Computed values

[MACE-MPA-0 (machine-learned potential)] W2Nb (Cmcm): volume = 16.7 Å³/atom
[GGA-PBEsol] pyrite-type ZnO2, biaxially strained by -0.5% in the (110) plane: volume = 9.6 Å³/atom
[GAM] ScMnFe4 (F-43m): magnetic moment = 2.22 μB/atom
[GGA-PBEsol] YPdP (P63/mmc, hexagonal): lowest optical phonon at the zone centre (negative if imaginary) = 53.49 cm⁻¹
[PET-OMat-S (machine-learned potential)] ordered Hf0.75Ti0.25O2 (C2/m, monoclinic): volume = 12.2 Å³/atom
[PBEsol+SOC] CuAgSe4O10 (P-1, triclinic): magnetic moment = 0.00 μB/atom
[GGA-PBEsol] BaSrCu4O4 (I-4m2): longitudinal speed of sound in a polycrystal = 4.367 km/s, transverse speed of sound in a polycrystal = 2.046 km/s, elastic Debye temperature = 276.5 K
[GGA-PBEsol] Na4BrF3 (Pm-3m, cubic): theoretical band gap = 5.01 eV